Simulation summary

| crystal | symmetry | theory | remark | result |
|---|---|---|---|---|
| Pd6NiSn | No. 123 | PET-OMat-S (machine-learned potential) | - | polycrystalline shear modulus in the Voigt-Reuss-Hill approximation 41.62 GPa; E_Hill 114.6 GPa; elastic stiffness constant C11 227.7 GPa; elastic stiffness constant C12 98.86 GPa; elastic stiffness constant C13 139.7 GPa; elastic stiffness constant C33 183.9 GPa |
| Al8P5As3 | No. 6 | MACE-MPA-0 (machine-learned potential) | - | polycrystalline shear modulus in the Voigt-Reuss-Hill approximation 40.99 GPa; E_Hill 107.1 GPa; ΔE relative to the Amm2 ordered structure (38% unlike pairs) 0.708 meV atom⁻¹; VRH Poisson's ratio 0.307; empirically predicted hardness HV 6.189 GPa; longitudinal wave velocity of the polycrystalline aggregate 7.170 km/s |
| Zr2Fe3Ni | No. 166 | EAM (force field) | not the ground state | polycrystalline shear modulus in the Voigt-Reuss-Hill approximation 92.02 GPa; E_Hill 237.8 GPa; elastic stiffness constant C11 305.5 GPa; elastic stiffness constant C12 127.2 GPa; elastic stiffness constant C13 127.4 GPa; elastic stiffness constant C33 343.6 GPa |
| Bi5GeS4 | No. 87 | SevenNet-l3i5 (machine-learned potential) | - | polycrystalline shear modulus in the Voigt-Reuss-Hill approximation 9.05 GPa; E_Hill 25.74 GPa; elastic stiffness constant C11 85.66 GPa; elastic stiffness constant C12 42.99 GPa; elastic stiffness constant C13 31.19 GPa; elastic stiffness constant C33 112.6 GPa |